Computed values

According to BEEF-vdW, C₉H₉NO₂ (P1̄) (+2.4% biaxial strain in the (001) plane) has a calculated energy band gap of 2.9 eV. At the r²SCAN level, NaZnAs (P63/mmc) shows a calculated energy band gap of 1.0 eV.